Simulation summary

Ta2Rh (space group I4/mcm); HSE06; density of states within about 0.2 eV of the Fermi level: 0.601 states/eV per atom
MnRhPtZn (space group F-43m); AM05; density of states within about 0.2 eV of the Fermi level: 0.585 states/eV per atom; mean Fermi velocity: 2.602 10⁵ m/s; spin polarisation near the Fermi level: 62.96 %; largest spin moment on one atom: 3.520 μB
AgCo4Sn (space group F-43m); PBEsol+SOC; magnetic moment: 1.0 μB/atom
SnSi7 (space group P3m1), -1.6% uniaxial strain along [1-100]; PBEsol; volume: 21 Å³/atom
In3AlSbAs3 (space group R3m); GAM; formation energy: 0.0 eV/atom
TaNbAg3 (space group Cmcm); HSE12s; volume: 17 Å³/atom
PbAt2 (space group P63mc), +2.4% uniaxial strain along [11-20]; rVV10; lowest optical phonon at the zone centre (negative if imaginary): 14.94 cm⁻¹
WTiZrSnS8 (space group P-1); PET-MAD-S 1.6 (machine-learned potential); shear modulus (Hill average): 26.13 GPa; Young's modulus (Hill average): 62.75 GPa; highest zone-centre vibration of the computed cell: 366.1 cm⁻¹; Poisson's ratio (Hill average): 0.201; longitudinal speed of sound in a polycrystal: 3.986 km/s; transverse speed of sound in a polycrystal: 2.439 km/s